Computed values

MoGeSi [No. 129]
functional: r²SCAN
density: 7.63 g cm⁻³
energy relative to competing phases: 45 meV per atom
electronic DOS g(E$_{F}$): 0.08 per eV per atom

ZrBe2Ge2 [I4/mmm]
functional: GGA-PBE
density: 5.78 g cm⁻³
energy relative to competing phases: 308 meV per atom
crystal binding energy relative to isolated atoms: 4.32 eV per atom
electronic DOS g(E$_{F}$): 0.29 per eV per atom

CaCoH3 [Pm-3m]
functional: GGA-PBEsol
density: 4.07 g cm⁻³

In$_{2}$TiLi [No. 65]
functional: r²SCAN
density: 6.15 g cm⁻³
crystal binding energy relative to isolated atoms: 3.08 eV per atom
electronic DOS g(E$_{F}$): 0.248 per eV per atom

RhZr$_{6}$Te$_{2}$ [No. 189]
functional: r²SCAN
density: 7.69 g cm⁻³
energy relative to competing phases: -38 meV per atom
crystal binding energy relative to isolated atoms: 5.64 eV per atom
electronic DOS g(E$_{F}$): 0.60 per eV per atom

tantalum diphosphide [No. 12]
functional: r2SCAN+rVV10
density: 8.49 g cm⁻³
energy relative to competing phases: -58 meV per atom
crystal binding energy relative to isolated atoms: 5.92 eV per atom
electronic DOS g(E$_{F}$): 0.05 per eV per atom
measured: density = 8.521 g/cm³ (X-ray)

RhTc$_{2}$ [No. 63]
functional: r²SCAN
density: 11.85 g cm⁻³
energy relative to competing phases: 28 meV per atom
crystal binding energy relative to isolated atoms: 6.15 eV per atom
electronic DOS g(E$_{F}$): 0.78 per eV per atom

GaAg$_{2}$Ho [No. 225]
functional: r²SCAN
density: 9.73 g cm⁻³
energy relative to competing phases: 95 meV per atom
electronic DOS g(E$_{F}$): 0.31 per eV per atom

PbSiTeO6 [P312]
functional: r²SCAN
density: 6.47 g cm⁻³
energy relative to competing phases: 35 meV per atom
crystal binding energy relative to isolated atoms: 4.75 eV per atom

Ca$_{3}$PCl$_{3}$ perovskite
functional: r2SCAN+rVV10
density: 2.37 g cm⁻³
energy relative to competing phases: -34 meV per atom
crystal binding energy relative to isolated atoms: 4.38 eV per atom

YSbSe [No. 129]
functional: r2SCAN+rVV10
density: 6.38 g cm⁻³
energy relative to competing phases: -25 meV per atom
crystal binding energy relative to isolated atoms: 4.84 eV per atom
electronic DOS g(E$_{F}$): 0.07 per eV per atom

antimony selenide iodide [No. 62]
functional: optB86b-vdW
density: 5.72 g cm⁻³
energy relative to competing phases: -38 meV per atom
measured: density = 5.88 g/cm³ (298 K, X-ray)

Al$_{2}$IrHf$_{6}$ [No. 189]
functional: r²SCAN
density: 12.11 g cm⁻³
energy relative to competing phases: 12 meV per atom
crystal binding energy relative to isolated atoms: 6.32 eV per atom
electronic DOS g(E$_{F}$): 0.88 per eV per atom

K4HfTe3Cl2 [P21/m]
functional: r2SCAN+rVV10
density: 4.00 g cm⁻³
energy relative to competing phases: 7 meV per atom
crystal binding energy relative to isolated atoms: 3.67 eV per atom

PbHgK [No. 194]
functional: r²SCAN
density: 7.69 g cm⁻³
crystal binding energy relative to isolated atoms: 1.58 eV per atom
electronic DOS g(E$_{F}$): 0.454 per eV per atom

MoLiN$_{2}$ [No. 160]
functional: r²SCAN
density: 5.65 g cm⁻³
crystal binding energy relative to isolated atoms: 4.82 eV per atom
electronic DOS g(E$_{F}$): 0.59 per eV per atom

h-RuZrAs
functional: r²SCAN
density: 9.02 g cm⁻³
energy relative to competing phases: 7 meV per atom
crystal binding energy relative to isolated atoms: 5.90 eV per atom
electronic DOS g(E$_{F}$): 0.79 per eV per atom

W$_{2}$O$_{5}$Cl$_{2}$ [No. 35]
functional: r2SCAN+D4
density: 5.14 g cm⁻³
energy relative to competing phases: 22 meV per atom

ThAl [Cmcm]
functional: r²SCAN
density: 7.96 g cm⁻³
energy relative to competing phases: 17 meV per atom
crystal binding energy relative to isolated atoms: 5.13 eV per atom
electronic DOS g(E$_{F}$): 0.83 per eV per atom
measured: density = 8.111 g/cm³ (X-ray density)

MoFeLi$_{3}$O$_{5}$ [No. 2]
functional: r2SCAN+U
density: 4.53 g cm⁻³
energy relative to competing phases: 20 meV per atom

KPtSi [Pnma]
functional: GGA-PBEsol
density: 5.23 g cm⁻³
electronic DOS g(E$_{F}$): 0.29 per eV per atom

MgAgNaTe$_{2}$ [No. 26]
functional: r2SCAN+rVV10
density: 4.77 g cm⁻³
energy relative to competing phases: 51 meV per atom
crystal binding energy relative to isolated atoms: 2.97 eV per atom

Ti2WB4 [Imm2]
functional: r²SCAN
density: 8.06 g cm⁻³
energy relative to competing phases: 23 meV per atom
crystal binding energy relative to isolated atoms: 6.95 eV per atom
electronic DOS g(E$_{F}$): 0.11 per eV per atom

1T-PtS2 [P-3m1]
functional: r2SCAN+rVV10
density: 7.68 g cm⁻³
energy relative to competing phases: -99 meV per atom
crystal binding energy relative to isolated atoms: 4.54 eV per atom
measured: density = 7.66 g/cm³ (hexagonal, powder), cohesive energy = 4.25 eV per atom (heats of formation)